crystal  space group  system  theory  remark  valence band maximum below the vacuum level [eV]
orthorhombic CsO4I  Pnma  (001) surface, 21.6 Å film  HSE03+SOC  -  8.43
TiTaO4  P21/c  (001) surface, 10.1 Å film  hybrid DFT (HSE06)  -  5.41
InCuSrSe3(001) surface  P21/m  17.0 Å film  DFT-PBEsol  -  4.81
Ga2In4Te3Se3  Cm  ultrathin sheet, 2 layers  SOGGA  doubtful  4.98
CsClF6(11-20) surface  R-3m  8.6 Å film  DFT-PBEsol  -  7.69
K2HOBr(100) surface  P21/m  19.0 Å film  HISS+SOC  -  6.13
AuCsSe3(001) surface  C2/c  3.5 Å film  BLYP  -  4.26
Ag3PSe4(100) surface  Pmn21  11.8 Å film  rVV10  -  5.28
AgBa2SbO6(100) surface  I4/m  11.2 Å film  MS0  -  5.72
RbAuC2  P4/mmm  (110) surface, 9.5 Å film  hybrid DFT (HSE06)  -  5.29
Al6PAs5(100) surface  C2  6.0 Å film  DFT (LDA)  -  5.66
Ca2NCl(11-20) surface  P63/mmc  7.2 Å film  hybrid DFT (HSE06)  -  3.68
LiH2N  C2/c  ultrathin sheet, 2 layers  DFT (LDA)  -  4.50
Sn3TiS8  P2/m  ultrathin sheet, 2 layers  HSE06+D3  -  7.06
BiSbSeTe2  R3m  ultrathin sheet, 1 layer  rev-vdW-DF2  doubtful  5.76
HfSeHBr  R3m  ultrathin sheet, 1 layer  DFT (LDA)  doubtful  6.29